PET-OMat-S (machine-learned potential) gives PdPtGeSi (Pm) a bulk modulus B$_0$ of 140 GPa.
PET-OMat-S (machine-learned potential) gives NiCoGeSi (Pm, #6) a bulk modulus B$_0$ of 160 GPa.